First-principles data

La2Ga3C [Imm2]; PBEsol; DOS near E_F (about ±0.2 eV) 0.474 states/eV per atom
Mg2Al2S2Se3 [P-3m1]; r2SCAN+D3(BJ); atomic volume 21.8 Å^3/atom
L10 MnPd [P4/mmm], +1% biaxial strain in the (001) plane; SOGGA; magnetic moment 0.00 μB/atom
MgZn4Se3Te2 [Cm], +2% (001) biaxial strain; PBEsol (remark: doubtful); static dielectric constant 10.6
2H-tin disulfide [P-3m1]; rVV10; atomic volume 23.6 Å^3/atom
CsRbCdZrO4 [I-4]; PBEsol; E_form -2.07 eV/atom
LiAg5Sb2O8 [P-4]; HSE06 (remark: doubtful: the cell and its end members may not have kept one structure); formation energy referenced to the P-43n phases of Ag3SbO4 and Li3SbO4 3.441 meV per atom
CdGe2I6 [C2/m]; vdW-DF-C09; atomic volume 33.7 Å^3/atom
SrYSi [I4/mmm], in the SrYGa lattice; r2SCAN; computed electronic band gap 0.00 eV
ZnInAsSe [R3m]; HSE06; computed smallest direct gap 0.975 eV
Li3RhO4 [Cmmm]; LDA (remark: not the ground state); atomic volume 8.3 Å^3/atom
InAl2GaAsBi3 [Pm], under 1 GPa; PET-MAD-S 1.6 (machine-learned potential); frequency of the lowest Γ-point optical mode (negative values denote imaginary frequencies) 25.73 cm-1